Formula	Symmetry	System	Functional	Minimum Ir–O interatomic distance in charge state +4 [Å]	Distance of the Ir atom from the lattice site, charge +4 [Å]	Minimum Ir–O interatomic distance in charge state +3 [Å]	Distance of the Ir atom from the lattice site, charge +3 [Å]	Minimum Ir–O interatomic distance in charge state +2 [Å]	Distance of the Ir atom from the lattice site, charge +2 [Å]
hexagonal La2O3	P-3m1	Ir on La's site	r2SCAN	1.92	0.26	1.96	0.25	2.02	0.27